Calculated properties

DFT-r2SCAN gives AlN, layered hexagonal, buckling suppressed by constraint, cation-site dopants Mg (16.7%) and Hf (16.7%) (0% biaxial strain relative to the wurtzite phase's (0001) plane, one Al32Mg8Hf8N48 SQS cell) (remark: not checked against measurements) a lattice constant a of 3.239 Å and a lattice constant c of 4.529 Å.